crystal	symmetry	theory	distance to the next valence band [eV]
orthorhombic Rb5AsS4F2	Amm2	r2SCAN+rVV10	0.06
orthorhombic Bi2GaRbCs2	Ibam	r2SCAN+rVV10	0.05
rhombohedral HoPm3Tl4S8	R-3m	r2SCAN+rVV10	0.64
tetragonal TiAg4S4	I-42m	r2SCAN	0.19
monoclinic AlSr2GeP	P21/m	r2SCAN+rVV10	0.45
monoclinic SnCa3Si2O9	P21/c	r2SCAN	0.00
orthorhombic Cu2AgLiO2	Ibam	r2SCAN	0.10
Tl2Ga2Sb2O7	P-3m1	r2SCAN	0.00